{"formula": "Zr3Pd", "sg": "Pm-3n", "xc": "mBEEF", "DOS within ~0.2 eV of E_F [states/eV per atom]": 1.167}
{"formula": "tetragonal InCuSc₂", "sg": "P4/mmm", "xc": "PBEsol", "DOS within ~0.2 eV of E_F [states/eV per atom]": 0.833, "mean Fermi speed [10⁵ m/s]": 2.989, "shear modulus (VRH average) [GPa]": 42.46, "isotropic Young's modulus in the Voigt–Reuss–Hill (VRH) scheme [GPa]": 109.2, "elastic stiffness constant C11 [GPa]": 123.9, "elastic stiffness constant C12 [GPa]": 60.46}
{"formula": "hexagonal V₂CuAgO₄", "sg": "P6̄m2", "xc": "PBEsol", "DOS within ~0.2 eV of E_F [states/eV per atom]": 0.564, "spin polarization around the Fermi energy [%]": -2.38, "shear modulus (VRH average) [GPa]": 44.95, "isotropic Young's modulus in the Voigt–Reuss–Hill (VRH) scheme [GPa]": 113.6, "elastic stiffness constant C11 [GPa]": 223.8, "elastic stiffness constant C12 [GPa]": 71.09}
{"formula": "tetragonal Mo₄Al", "sg": "I4/m", "xc": "mBEEF", "DOS within ~0.2 eV of E_F [states/eV per atom]": 0.539}